With DFT (PBEsol), we obtain for Zn2TiSnO6 (R3) a shear modulus (Hill average) of 81.34 GPa, a Young's modulus (Hill average) of 214.2 GPa, an energy of mixing from ZnTiO3 and ZnSnO3 in the R3c structure of 12.77 meV/atom, a Poisson's ratio (Hill average) of 0.317, a longitudinal speed of sound in a polycrystal of 7.053 km/s and a transverse speed of sound in a polycrystal of 3.651 km/s.
Calculations on Ta2Mo (P-3m1, #164) with EAM (force field) yield a shear modulus (Hill average) of 79.69 GPa, a Young's modulus (Hill average) of 212.0 GPa, an elastic constant C11 of 323.9 GPa, an elastic constant C12 of 156.6 GPa, an elastic constant C13 of 144.2 GPa and an elastic constant C33 of 336.6 GPa.
Calculations on MnFe2Ni (I4/mmm, #139) with PET-OMat-S (machine-learned potential) yield a shear modulus (Hill average) of 84.02 GPa, a Young's modulus (Hill average) of 214.3 GPa, an elastic constant C11 of 222.2 GPa, an elastic constant C12 of 138.9 GPa, an elastic constant C13 of 124.8 GPa and an elastic constant C33 of 212.3 GPa.
Calculations on Cd2HgSSe2 (I-4m2) with Stillinger-Weber (force field) yield a shear modulus (Hill average) of 29.19 GPa, a Young's modulus (Hill average) of 74.47 GPa, an elastic constant C11 of 97.02 GPa, an elastic constant C12 of 28.97 GPa, an elastic constant C13 of 39.72 GPa and an elastic constant C33 of 86.97 GPa.
With MACE-MPA-0 (machine-learned potential), we obtain for Cu2PS4 (I-42m, #121) a shear modulus (Hill average) of 18.19 GPa, a Young's modulus (Hill average) of 47.02 GPa, an elastic constant C11 of 53.31 GPa, an elastic constant C12 of 21.33 GPa, an elastic constant C13 of 34.95 GPa and an elastic constant C33 of 57.02 GPa.
With MACE-MPA-0 (machine-learned potential), we obtain for InGa4As2Sb3 (I-4m2, #119) a shear modulus (Hill average) of 24.06 GPa, a Young's modulus (Hill average) of 61.92 GPa, an elastic constant C11 of 84.42 GPa, an elastic constant C12 of 18.77 GPa, an elastic constant C13 of 39.38 GPa and an elastic constant C33 of 71.97 GPa.
Calculations on H4Hg2N2BrCl (Pmm2, #25) with rev-vdW-DF2 yield a shear modulus (Hill average) of 9.64 GPa, a Young's modulus (Hill average) of 26.36 GPa, a highest zone-centre vibration of the computed cell of 3246 cm⁻¹, an energy of mixing from H2HgNCl and H2HgNBr in the Pmma structure of 3.144 meV/atom, a Poisson's ratio (Hill average) of 0.367 and a longitudinal speed of sound in a polycrystal of 2.837 km/s.
Calculations on Pt8Si (I4/mmm) with PET-MAD-S 1.6 (machine-learned potential) yield a shear modulus (Hill average) of 23.58 GPa, a Young's modulus (Hill average) of 68.32 GPa, an elastic constant C11 of 262.7 GPa, an elastic constant C12 of 178.9 GPa, an elastic constant C13 of 221.1 GPa and an elastic constant C33 of 239.8 GPa.